Calculated properties

formula; space group; system; method; remark; result
tin telluride (Sn₂Te₃); C2/m; -; r2SCAN+rVV10; -; density of states within about 0.4 eV of the Fermi energy 0.463 states/eV per atom
Ta-Nb-Mo compound TaNb₂Mo₃; Pmma; (001) surface, 9.6 Å film; DFT (LDA); doubtful: it includes the strain energy of another functional's geometry; γ_surf 3.84 J/m²
Cu3 Ge1 O4; Pmn2₁; (010) surface, 10.9 Å film; MACE-MPA-0 (machine-learned potential); -; γ_surf 0.28 J/m²
wurtzite-derived BeSiN₂; -; Nb-on-Si substitution (NbSi), 1 in 8; DFT-HSE06; -; "calculated largest gap near EF 2.862 eV; calculated energy of the lowest unoccupied state relative to the highest occupied state 1.716 eV; net magnetic moment of the simulation cell (spin only) 1 μ_B"
Ti-W-Mn compound TiW₂Mn; F-43m; (110) surface, 6.5 Å film; PBEsol+DMFT; -; calculated electronic band gap 0.00 eV
Sr-Pd-Zn-In compound Sr₂Pd₄Zn₃In; P-4m2; neutral Zn vacancy (VZn) (5-fold site), 30-atom cell; DFT-PBEsol; -; density of states within about 0.4 eV of the Fermi energy 0.380 states/eV per atom
Ge3 Sb2 Se2 Te4; Cm; -; DFT-HSE06; -; "calculated energy of the lowest unoccupied state relative to the highest occupied state 0.198 eV; calculated largest gap near EF 0.209 eV"
sodium thallium bromide (Na₂Tl₃Br₅); C2/m; (100) surface, 12.7 Å film; DFT-PBEsol; -; electron affinity (EA) 3.06 eV